Q: What does CCSD(T)//ωB97X-D3(BJ) give for the gas-phase electron–SeHI collision process yielding the SeI⁺ fragment ion, a neutral H atom and 2 free electrons (remark: not checked against measurements)?
A: The thermochemical threshold energy at 0 K is 11.71 eV.

Task: estimate the rev-vdW-DF2 result for CH2C(O)CHC(O)O(ads) → CH2C(O)CHCO(ads) + O(ads) on the Cu(111) surface.
Answer: C-O distance in the transition state (breaking bond) 2.13 Å, magnitude of the transition state's imaginary frequency (rigid slab) 243 cm-1, net Bader charge on the adsorbate in the transition state -1.39 e and zero-point correction to the forward barrier -0.06 eV

Q: What does HSE06//r2SCAN+rVV10 give for hydroxyl-terminated monoclinic HfO2(001) with 7.6 bridging OH/nm², loaded with 7.6 HF/nm² (1.05 nm² cell) (remark: a rebuilt layer, which a real surface needn't reach)?
A: The shift of the vacuum level from the unmodified surface (against the potential deep in the slab) is -0.29 eV.

Q: What does HSE give for a-In-Zn-O (In:Zn = 1:5) containing an Cl_i defect (at a site where it rests at charge -1 as a chloride ion, with Cl bonded to Zn at 2.38 Å, Zn at 2.44 Å, Zn at 2.66 Å, Fermi level at the conduction band minimum, against ½Cl2) (remark: a learned potential made the glass; not checked against measurements; one site in one model; includes a lasting rearrangement of the glass)?
A: The formation energy (charge -1) is -0.49 eV.

Q: What does ωB97M-V/SMD//B3LYP-D4 with no outer waters give for [Sn(HO2)(OH)3(H2O)2](aq) (octahedral, singlet, ligand bound by 1 O, protonated at O; ligand, in any protonation state: peroxide)?
A: The intrinsic atomic orbital charge on Sn is 1.95 e, the intrinsic atomic orbital charge on the HO2 ligand is -0.57 e, the mean intrinsic atomic orbital charge per water ligand is 0.16 e, the mean intrinsic atomic orbital charge per hydroxide ligand is -0.57 e and the intrinsic atomic orbital charge on the most positive H is 0.440 e.

Q: What does RPBE//r2SCAN+rVV10 give for the reaction InCH3(g) → InCH3* (adsorption of a growth species) on clean GaN(11-20) surface (1.14 nm² cell) (remark: not checked against measurements; includes a rearrangement of the surface)?
A: The adsorption energy (negative if bound) is -1.21 eV.

Task: estimate the ωB97M-V//ωB97X-D3(BJ) result for the dipolar dissociation (DD) channel e⁻ + C3F6 → F⁻ + [CF2CFCF2]⁺ + e⁻ (gas phase) (parent molecule: hexafluoropropene) (remark: not checked against measurements).
Answer: thermochemical threshold energy at 0 K 9.45 eV

Q: What does LAK with a full core hole on r2SCAN geometries give for an O atom (of a hydroxyl; neighbours Ga at 1.95 Å (which has 4 O), Zn at 2.07 Å (5 O), Zn at 2.36 Å (5 O); H at 0.968 Å; 0.97 Å from the defect) at interstitial H (charge +1; as a hydroxyl; nearest metals Ga at 2.3 Å, Zn at 2.6 Å, Zn at 2.9 Å, Zn at 3.6 Å and Zn at 3.6 Å) in low-density non-crystalline InGaZnO4 (mass density 5.53 g/cm³) (1 eV broadening, energy scale calibrated to ZnO's measured peak) (remark: such values missed their lab check; a learned potential made the glass; includes a lasting rearrangement of the glass)?
A: The onset of the O K-edge absorption (where the cross-section reaches 0.25 Mb) is 533.22 eV, the centroid of the O K-edge absorption (over 528 to 548 eV) is 539.15 eV, the peak energy of the O K-edge absorption (1st of 2 peaks) is 535.5 eV and the peak energy of the O K-edge absorption (2nd of 2 peaks) is 545.1 eV.

Task: estimate the r2SCAN+rVV10 on rev-vdW-DF2 geometries result for an ordered monolayer of the sulfonic acid C8H18O3S (R-SO3H → RSO3* + ½ H2, R = octyl) on bare Co(0001) (3.81 molecules per nm², 1 per cell) (remark: not checked against measurements; uncertain by about 0.2 μB).
Answer: change in the ferromagnetic slab's spin moment on coating 0.4 μB per molecule

Task: estimate the GGA-PBEsol result for wz-ZnO with a cation-site Ca concentration of 4.17% (stress-free, one quasi-random Zn46Ca2O48 cell) (remark: not checked against measurements).
Answer: longitudinal sound speed along c at open circuit 6.26 km/s

Task: estimate the r²SCAN result for the (105)[010] symmetric tilt grain boundary in C11b MoSi2 (remark: not checked against measurements).
Answer: grain boundary energy 1.661 J/m² and excess volume per area 0.24 Å

Task: estimate the binary-encounter-Bethe (BEB) theory on Hartree-Fock orbitals with an ωB97M-V threshold result for gaseous GeMe3(acac) (name: (acetylacetonato)trimethylgermane) (remark: not checked against measurements).
Answer: peak total electron-impact ionization cross section 25.7 Å² and electron energy at the peak of the ionization cross section 78 eV

Task: estimate the rev-vdW-DF2//r2SCAN+rVV10 result for the reaction MoCl5 → MoCl4* + Cl* at a full inhibitor layer of dichlorodimethylsilane (bound by SiMe2Cl2 → SiC2H6* + 2 Cl*; 2.0 per nm²) on bare W(110) slab (1.48 nm² cell) (remark: not checked against measurements; an unconfirmed saddle; the inhibitors move aside, over an unknown barrier).
Answer: transition-state energy (relative to the separated reactants) -3.16 eV and shift of the transition-state energy by the inhibitor (inhibited less uninhibited surface, each at its best site) 2.97 eV

Task: estimate the GGA-PBEsol result for the band of the antisymmetric N-H stretch of hydrogen-bonded NH2 bonded to Si (one mode per cell) at the reacting site before the step N-MoF5* + NH3 → N-MoF4(NH2)* + HF (earlier: MoF6 binds at N-H and loses F as HF; one surface proton had also moved) on (0001)-oriented β-Si3N4 with 6.0 NH2 and 6.0 NH surface species per nm² (1.5 nm² cell).
Answer: mean length of the stretching bonds 1.025 Å

Task: estimate the PBEsol + non-self-consistent spin-orbit coupling on rescaled r2SCAN geometries result for a free-standing [111] nanowire (d = 0.42 nm) of AlPt [P213] (8 atoms per repeat, as Al4Pt4) (remark: partly reconstructed from the ideal cut).
Answer: density of states at the Fermi level (broadened, with the Fermi level inside its gap) 0.0044 states/(eV atom)

Task: estimate the GGA-PBEsol result for wz-Al0.83Sc0.17N with a cation-site Y concentration of 8.33% (stress-free, one quasi-random Al36Sc8Y4N48 cell, single domain) (remark: the same calculation in r2SCAN+rVV10 missed its lab check).
Answer: piezoelectric constant d33 17.5 pm/V, piezoelectric constant d31 -6.7 pm/V, piezoelectric constant d15 -3.5 pm/V and piezoelectric constant d33,f of a clamped film (along c) 10.14 pm/V

Task: estimate the PBEsol ΔSCF on r2SCAN geometries result for an O atom (bonded to 3 Hf at 2.06 to 2.10 Å; 3.5 Å into the monoclinic HfO2(010) from the electrode's outer plane) in a stack of monoclinic HfO2(010) between Mo(110) electrodes (remark: atoms' shifts narrowly missed their lab check; one small model of the interface; the shift's zero is unsure by a few tenths of an eV).
Answer: core-level O 1s binding-energy shift (relative to the mean line 3 to 5.5 Å from the metal in the monoclinic HfO2(010)) -0.14 eV, initial-state part of the O 1s shift (relative to the mean line 3 to 5.5 Å from the metal in the monoclinic HfO2(010)) -0.01 eV and final-state (screening) part of the O 1s shift (relative to the mean line 3 to 5.5 Å from the metal in the monoclinic HfO2(010)) -0.13 eV

Q: What does HSE06//r2SCAN+rVV10 give for monolayer MoS2 with 5.7 S atoms per nm² each replaced by 2 O (1.40 nm² cell) (remark: a rebuilt layer, which a real surface needn't reach)?
A: The shift of the vacuum level from the unmodified surface (against the potential deep in the slab) is 1.94 eV.

Q: What does r2SCAN-D4//ωB97X-D3(BJ) give for the gas-phase dissociation MoCl3(PMe3) → MoCl2(PMe3) + Cl (remark: not checked against measurements; a ground state's spin is unsure)?
A: The bond dissociation energy at 0 K is 3.76 eV.

Q: What does HSE give for an O-site vacancy in bixbyite indium oxide (in its lowest form at each charge) (remark: not checked against measurements)?
A: The transition level above valence band (+2/+1) is 2.52 eV, the pressure coefficient of the transition level's height above the valence band (+2/+1) is -2 meV/GPa and the pressure coefficient of the transition level's depth below the conduction band (+2/+1) is 39 meV/GPa.

Task: estimate the HSE06 on r2SCAN geometries result for an O atom (bonded to 1 In, 1 Ga and 1 Zn at 1.82 to 2.26 Å) in amorphous phase of In-Ga-Zn-O with 3:1:2 cation stoichiometry (defect-free, quenched sample 2) (remark: such values missed their lab check; a learned potential made the glass).
Answer: quadrupole coupling C_Q of ¹⁷O 4.13 MHz

Q: What does r²SCAN give for an O vacancy in amorphous In-Ga-Zn oxide (In:Ga:Zn = 2:1:1) (mean over O sites bonded to 1 In + 1 Ga + 2 Zn) (remark: a learned potential made the glass; not checked against measurements)?
A: The energy relative to the average O site (charge +2) is -0.11 eV.

Task: estimate the optB88-vdW//rev-vdW-DF2 result for C49 zirconium disilicide.
Answer: harmonic enthalpy of formation at 298 K -0.584 eV/atom

Task: estimate the r²SCAN result for a Ni interstitial defect in TaC (tantalum carbide) [Fm-3m].
Answer: Bader charge of Ni 0.02 e, magnetic moment of Ni 0.0 μB, relaxation volume 14.9 Å³, shortest Ni-C distance 1.95 Å and shortest Ni-Ta distance 2.27 Å